DFT (LDA) run on La1 Ni1 O3 in R-3c, No. 167, Hf at the Ni position (HfNi), 12.5% Hf doping finished: electronic density of states near the Fermi level (within about 0.4 eV) = 0.341 states/eV per atom
DFT-PBEsol run on Pt1 Rh2 Ru7 in P-6m2, No. 187, Ag at the Ru position (AgRu) (site 3 of 4), 4.76% Ag doping finished: electronic density of states near the Fermi level (within about 0.4 eV) = 1.007 states/eV per atom
r2SCAN+D3(BJ) run on Mo1 Ti2 Zr1 in P4/mmm, No. 123 finished: electronic density of states near the Fermi level (within about 0.4 eV) = 1.373 states/eV per atom
hybrid DFT (HSE06) run on Ni6 Sc1 Si6 in P-31m, No. 162, Co at the Ni position (CoNi), on 1 of 18 sublattice sites finished: electronic density of states near the Fermi level (within about 0.4 eV) = 0.331 states/eV per atom
HISS run on La1 O6 Sr1 Ti2 in Pmn2_1, No. 31, H at the O position (HO) (site 3 of 4), on 1 of 24 sublattice sites finished: electronic density of states near the Fermi level (within about 0.4 eV) = 0.240 states/eV per atom
HISS run on Rh2 Ta3 V3 in R32, No. 155, neutral vacant Rh site (Va_Rh), periodic cell with 32 atoms finished: electronic density of states near the Fermi level (within about 0.4 eV) = 0.513 states/eV per atom
DFT (r2SCAN) run on Ag2SnAsSe4 in P1, neutral Ag vacancy (site 1 of 2), 32-atom cell (remark: doubtful: the cells may differ in a second way, such as a distortion that only some of them made, so their differences needn't come from the stated change) finished: electronic density of states near the Fermi level (within about 0.4 eV) = 0.275 states/eV per atom
DFT (r2SCAN) run on Sc6Ag5Cu in Immm, neutral Sc vacancy (next to 7 Ag, 1 Cu and 6 Sc), 24-atom cell finished: electronic density of states near the Fermi level (within about 0.4 eV) = 0.821 states/eV per atom
GAM run on Mg6Ga5N in R-3c finished: electronic density of states near the Fermi level (within about 0.4 eV) = 0.283 states/eV per atom
HISS run on CaInGe in P63/mmc, Ta substituting for Ca (next to 6 Ge), 25% Ta (remark: doubtful: it relaxed to a cell whose proportions differ from the given one's by over 8%) finished: electronic density of states near the Fermi level (within about 0.4 eV) = 0.365 states/eV per atom
DFT (r2SCAN) run on Hf1 Ni1 Si2 in P4/nmm, No. 129, Au at the Ni position (AuNi), on 1 of 8 sublattice sites finished: electronic density of states near the Fermi level (within about 0.4 eV) = 0.570 states/eV per atom
MVS run on Ge1 La2 Ru2 Si1 in P4mm, No. 99, neutral vacant Ru site (VRu), periodic cell with 24 atoms finished: electronic density of states near the Fermi level (within about 0.4 eV) = 0.715 states/eV per atom